Calculated properties

MoO₃ in Pna2₁, #33, absolute temperature 300 K; DFT (r2SCAN); frequency below which heat is carried in 100 nm grains (50%): 109 cm-1; frequency below which heat is carried in 100 nm grains (90%): 615 cm-1
Cu₂HgGeSe₃S in Cm, #8, absolute temperature 300 K; DFT (r2SCAN); frequency below which heat is carried in 100 nm grains (50%): 31 cm-1; frequency below which heat is carried in 100 nm grains (90%): 97 cm-1
Sr₄SbAsO in I4mm, #107, absolute temperature 600 K; r2SCAN+rVV10; frequency below which heat is carried in 100 nm grains (50%): 53 cm-1; frequency below which heat is carried in 100 nm grains (90%): 223 cm-1
BaYCuSe₃ in Cmcm, #63, absolute temperature 600 K; r2SCAN+rVV10; frequency below which heat is carried in 100 nm grains (50%): 50 cm-1; frequency below which heat is carried in 100 nm grains (90%): 130 cm-1
ordered SrSe₀.₈S₀.₂ in I4/mmm, #139, absolute temperature 300 K; r2SCAN+rVV10; frequency below which heat is carried in 100 nm grains (50%): 82 cm-1; frequency below which heat is carried in 100 nm grains (90%): 131 cm-1
Rb₂Ti₆O₁₃ in C2/m, #12, absolute temperature 300 K; DFT (r2SCAN); frequency below which heat is carried in 100 nm grains (50%): 98 cm-1; frequency below which heat is carried in 100 nm grains (90%): 333 cm-1
CuZnV₂O₇ in C2, #5, absolute temperature 300 K; DFT (r2SCAN); frequency below which heat is carried in 100 nm grains (50%): 50 cm-1; frequency below which heat is carried in 100 nm grains (90%): 267 cm-1
K₂S₃ in Cmc2₁, #36, absolute temperature 300 K; r2SCAN+rVV10; frequency below which heat is carried in 100 nm grains (50%): 52 cm-1; frequency below which heat is carried in 100 nm grains (90%): 107 cm-1
Gd₄B₄O₁₁F₂ in C2/c, #15, absolute temperature 300 K; DFT (r2SCAN); frequency below which heat is carried in 100 nm grains (50%): 64 cm-1; frequency below which heat is carried in 100 nm grains (90%): 338 cm-1
BiAlRuO₆ in P4₂nm, #102, absolute temperature 600 K; DFT (r2SCAN); frequency below which heat is carried in 100 nm grains (50%): 87 cm-1; frequency below which heat is carried in 100 nm grains (90%): 270 cm-1
Na₃Ni(CO₃)(PO₄) in P2₁/m, #11, absolute temperature 300 K; r2SCAN+U; frequency below which heat is carried in 100 nm grains (50%): 68 cm-1; frequency below which heat is carried in 100 nm grains (90%): 213 cm-1
Gd2GeB2O8 in Pbcn, at 600 K; DFT (r2SCAN); frequency below which heat is carried in 100 nm grains (50%): 75 cm-1; frequency below which heat is carried in 100 nm grains (90%): 493 cm-1
PbO₂ in C2/m, #12, absolute temperature 600 K; DFT (r2SCAN); frequency below which heat is carried in 100 nm grains (50%): 64 cm-1; frequency below which heat is carried in 100 nm grains (90%): 204 cm-1
AlGeTe in R-3m, #166, absolute temperature 600 K; r2SCAN+rVV10; frequency below which heat is carried in 100 nm grains (50%): 71 cm-1; frequency below which heat is carried in 100 nm grains (90%): 108 cm-1
CePtBi in F-43m, #216, absolute temperature 300 K; r2SCAN+rVV10; frequency below which heat is carried in 100 nm grains (50%): 51 cm-1; frequency below which heat is carried in 100 nm grains (90%): 94 cm-1
Er3GaS6 in Cmc21, at 600 K; DFT (r2SCAN); frequency below which heat is carried in 100 nm grains (50%): 43 cm-1; frequency below which heat is carried in 100 nm grains (90%): 112 cm-1